Simulation summary

We ran GGA-PBEsol on the CuNi₄Sn(110) surface [C2/m] (film 13.0 angstroms in thickness) and found that its surface energy is 2.14 J/m2.
When the Br₆GeRbSb(112̄0) surface [P312] (film 3.6 angstroms in thickness) is calculated with GGA-PBEsol, the surface energy is 0.16 J/m2.
When the Ir₄Ni(101̄1) surface [R3̄m] (film 4.6 angstroms in thickness) is calculated with HSE (remark: doubtful: it includes the strain energy of another functional's geometry), the surface energy is 3.09 J/m2.
We ran GGA-PBEsol on the tristrontium dibismuthide(101̄1) surface [R3̄c] (film 10.4 angstroms in thickness) and found that its surface energy is 0.49 J/m2.
We ran PET-OMat-S (machine-learned potential) on the mercury sulfide(100) surface [Pmmn] (film 6.3 angstroms in thickness) and found that its surface energy is 0.16 J/m2.
We ran HSE on the (110) surface of Fe2CoPtB2 [Fmm2] (5.5 Å film) (remark: doubtful: it includes the strain energy of another functional's geometry) and found that its surface energy is 1.97 J/m2.
When the As₂Ca₆Ni(101̄0) surface [P6̄2m] (film 20.4 angstroms in thickness) is calculated with HISS (remark: doubtful: it includes the strain energy of another functional's geometry), the surface energy is 0.40 J/m2.
We ran r²SCAN on the AlPd₄Sc₅(110) surface [P4/mmm] (film 9.3 angstroms in thickness) and found that its surface energy is 1.29 J/m2.
We ran vdW-DF3-opt2 on the AgCaGaMg(110) surface [F4̄3m] (film 12.2 angstroms in thickness) (remark: doubtful: it includes the strain energy of another functional's geometry) and found that its surface energy is 0.84 J/m2.
When the (100) surface of La4Pd2Ag5 [P2/m] (7.4 Å film) is calculated with r²SCAN, the surface energy is 1.07 J/m2.
We ran MACE-MPA-0 (machine-learned potential) on the CrB-type GeY(100) surface (film 8.5 angstroms in thickness) and found that its surface energy is 1.38 J/m2.
We ran PET-OMat-S+D3(BJ) (machine-learned potential) on the SSe₂Sr₃(112̄0) surface [P3̄m1] (film 4.3 angstroms in thickness) and found that its surface energy is 0.80 J/m2.
We ran r²SCAN+rVV10 on the B₄RuU(010) surface [Cmmm] (film 9.3 angstroms in thickness) and found that its surface energy is 3.24 J/m2.
When the ordered Rb₂S₀.₅Se₀.₅(101) surface [P4/mmm] (film 18.0 angstroms in thickness) is calculated with MS0 (remark: doubtful: it includes the strain energy of another functional's geometry), the surface energy is 0.16 J/m2.
We ran HSE on the In₃Ni(100) surface [P4₂/mnm] (film 16.9 angstroms in thickness) (remark: doubtful: it includes the strain energy of another functional's geometry) and found that its surface energy is 0.71 J/m2.
When the (010) surface of Sr2Pt2InSn3 [Cm] (6.6 Å film) is calculated with r²SCAN, the surface energy is 0.92 J/m2.
When the Au₄InSn₂(010) surface [Pbam] (film 15.6 angstroms in thickness) is calculated with HSE03 (remark: doubtful: it includes the strain energy of another functional's geometry), the surface energy is 0.58 J/m2.
When the B31 nickel monosilicide(001) surface (film 8.3 angstroms in thickness) is calculated with GGA-PBEsol, the surface energy is 2.11 J/m2.
When the FeNi₃(0001) surface [P6₃/mmc] (film 6.0 angstroms in thickness) is calculated with SevenNet-0 (machine-learned potential), the surface energy is 1.72 J/m2.
When the Al₂B₂CoMn₂(100) surface [Cmmm] (film 5.7 angstroms in thickness) is calculated with r²SCAN+rVV10 (remark: doubtful: it includes the strain energy of another functional's geometry), the surface energy is 2.91 J/m2.
We ran optB88-vdW on the GaMg₂Ru(101̄0) surface [P6₃/mmc] (film 14.9 angstroms in thickness) (remark: doubtful: it includes the strain energy of another functional's geometry) and found that its surface energy is 1.57 J/m2.
When the (11-20) surface of Mg2Cd3Se3Te2 [R3m] (4.4 Å film) is calculated with HISS (remark: doubtful: it includes the strain energy of another functional's geometry), the surface energy is 0.29 J/m2.
We ran DFT-LDA on the Ag₂CdS₄Si(100) surface [I4̄2m] (film 13.8 angstroms in thickness) (remark: doubtful: it includes the strain energy of another functional's geometry) and found that its surface energy is 0.83 J/m2.
When the Ge₂LaNiZn(100) surface [I4̄m2] (film 6.2 angstroms in thickness) is calculated with vdW-DF2 (remark: doubtful: it includes the strain energy of another functional's geometry), the surface energy is 0.75 J/m2.
When the iridium trioxide(112̄0) surface [R3̄c] (film 9.6 angstroms in thickness) is calculated with r²SCAN, the surface energy is 0.97 J/m2.
When the calcium nitride hydride(001) surface [Fd3̄m] (film 12.5 angstroms in thickness) is calculated with r²SCAN+D3(BJ), the surface energy is 0.84 J/m2.
We ran r²SCAN+SOC on the HKSn(010) surface [P2₁/m] (film 13.7 angstroms in thickness) (remark: doubtful: it includes the strain energy of another functional's geometry) and found that its surface energy is 0.47 J/m2.
We ran r²SCAN+SOC on the Mo₂Si₆W(001) surface [Fmmm] (film 6.8 angstroms in thickness) and found that its surface energy is 2.27 J/m2.
When the (101) surface of MoSi2-type Ti2Pd [I4/mmm] (5.9 Å film) is calculated with mBEEF (remark: doubtful: it includes the strain energy of another functional's geometry), the surface energy is 2.09 J/m2.
We ran MACE-MPA-0 (machine-learned potential) on the (100) surface of BaGaAl [P4/nmm] (4.4 Å film) and found that its surface energy is 0.54 J/m2.
When the Hf₂N₄TiZr(010) surface [C2/m] (film 6.3 angstroms in thickness) is calculated with r²SCAN, the surface energy is 2.94 J/m2.
When the BaCu₂Si(100) surface [Pmmn] (film 4.2 angstroms in thickness) is calculated with GGA-PBEsol, the surface energy is 1.01 J/m2.